Simulation summary

r²SCAN gives an O vacancy holding one H (charge 0; as H on metal; the missing O was bonded to 2 In and 1 Zn; nearest metals In at 2.1 Å, Zn at 2.2 Å, In at 2.4 Å, Ga at 3.1 Å and Ga at 3.8 Å) in amorphous InGaZnO4 of low density (4.75 g/cm³) (remark: not checked against measurements; a learned potential made the glass; it may ionize in a larger cell; this form is never the stable one in HSE06) an overall ESR hyperfine broadening from In, Ga and H nuclei (standard deviation σ) of 705.6 mT, a residual In, Ga and H hyperfine-induced ESR width without the dominant nucleus (SD of the full spectrum about its centre) of 43.0 mT and a fractional spin participation ratio in a supercell of approximately 170 atoms of 0.024. LAK on r2SCAN geometries predicts that an O vacancy holding one H (charge 0; as H on metal; the missing O was bonded to 4 Zn; nearest metals Zn at 1.9 Å, Zn at 2.0 Å, Zn at 2.1 Å, Zn at 2.4 Å and Zn at 3.6 Å) in amorphous oxide of Ga and Zn in the atomic ratio 1:5 (remark: not checked against measurements; a learned potential made the glass; this form is never the stable one in HSE06) has an overall ESR hyperfine broadening from In, Ga and H nuclei (standard deviation σ) of 1.5 mT, a residual In, Ga and H hyperfine-induced ESR width without the dominant nucleus (SD of the full spectrum about its centre) of 0.4 mT and a fractional spin participation ratio in a supercell of approximately 150 atoms of 0.050. HSE06 on r2SCAN geometries predicts that an O vacancy holding one H (charge 0; as H on metal; the missing O was bonded to 3 In and 1 Zn; nearest metals Zn at 1.9 Å, In at 2.0 Å, In at 2.3 Å, In at 2.6 Å and Zn at 3.7 Å) in a-InGaZnO (In:Ga:Zn = 1:1:2) (remark: not checked against measurements; a learned potential made the glass; it may ionize in a larger cell; this form is never the stable one in HSE06) has an overall ESR hyperfine broadening from In, Ga and H nuclei (standard deviation σ) of 571.2 mT, a residual In, Ga and H hyperfine-induced ESR width without the dominant nucleus (SD of the full spectrum about its centre) of 129.9 mT and a fractional spin participation ratio in a supercell of approximately 160 atoms of 0.040. r²SCAN gives an O vacancy with one H 2.4 Å away (charge 0; as H on metal; the missing O was bonded to 2 In, 1 Ga and 1 Zn; the metals nearest to the vacant site are In at 2.0 Å, In at 2.1 Å, Ga at 2.2 Å, Zn at 2.5 Å and Zn at 3.6 Å) in amorphous In-Ga-Zn oxide (In:Ga:Zn = 1:3:2) (remark: not checked against measurements; a learned potential made the glass; this form is never the stable one in HSE06) an overall ESR hyperfine broadening from In, Ga and H nuclei (standard deviation σ) of 473.5 mT, a residual In, Ga and H hyperfine-induced ESR width without the dominant nucleus (SD of the full spectrum about its centre) of 77.4 mT and a fractional spin participation ratio in a supercell of approximately 170 atoms of 0.039. LAK on r2SCAN geometries predicts that an O vacancy holding one H (charge 0; as H on metal; the missing O was bonded to 2 In and 1 Zn; nearest metals In at 2.1 Å, In at 2.2 Å, Zn at 2.8 Å, In at 3.5 Å and Zn at 3.7 Å) in amorphous oxide of In and Zn in the atomic ratio 2:1 (remark: not checked against measurements; a learned potential made the glass; it may ionize in a larger cell; this form is never the stable one in HSE06) has an overall ESR hyperfine broadening from In, Ga and H nuclei (standard deviation σ) of 525.7 mT, a residual In, Ga and H hyperfine-induced ESR width without the dominant nucleus (SD of the full spectrum about its centre) of 21.6 mT and a fractional spin participation ratio in a supercell of approximately 170 atoms of 0.031.